DFT results

[r2SCAN meta-GGA] chromium tantalum nitride CrTaN2 (Cm, no. 8) (remark: not the ground state): net spin moment = 0.7 μB per atom
[GGA-PBEsol] ordered Hf0.5Zr0.5VS1.5Se2.5, 2D sheet: net spin moment = 0.2 μB per atom
[GGA-PBEsol] titanium aluminum gallium oxide TiAlGa2O6 (R3, no. 146): net spin moment = 0.1 μB per atom
[GGA-PBEsol] RuFe2Ni3 intermetallic (P4/mmm, no. 123): net spin moment = 1.2 μB per atom
[r2SCAN meta-GGA] PdNi5 (P2/m), (001) surface, 12.2 Å film: net spin moment = 0.7 μB per atom
[GGA-PBE] CoPd intermetallic (R-3m, no. 166), (11-20) facet, 8.0-Å-thick slab: net spin moment = 1.1 μB per atom
[r2SCAN meta-GGA] W2CrN3 (P1): net spin moment = 0.4 μB per atom
[SCAN] CdGeFe4O8 (F-43m): net spin moment = 1.3 μB per atom
[r2SCAN+rVV10] Fe1 H4 Mn1 O4 (P2/m, no. 10), 2D sheet, layer number N = 1 (remark: not the ground state): net spin moment = 0.9 μB per atom
[GGA-PBE] CrSn2 intermetallic, film with its surfaces parallel to the (0001) planes, approximately 7 Å thick, with Mo on the outermost Cr sites: net spin moment = 0.5 μB per atom
[GGA-PBE] Mo2Fe (Fmmm): net spin moment = 0.7 μB per atom
[LDA (VWN)] tolbachite (CuCl2): net spin moment = 0.0 μB per atom
[HSE03] titanium tantalum niobium oxide TiTa2NbO8 (Imm2, no. 44) (remark: doubtful): net spin moment = 0.1 μB per atom
[GGA-PBE] bcc Fe: net spin moment = 2.2 μB per atom [observed: saturation moment per atom 2.2 μB (bcc)]
[DFT-LDA] Mn1 Pt1 S2 Se2, 2D sheet: net spin moment = 0.5 μB per atom
[r2SCAN meta-GGA] Co3Pt intermetallic (Pm-3m, no. 221), (111) facet, 4.2-Å-thick slab: net spin moment = 1.6 μB per atom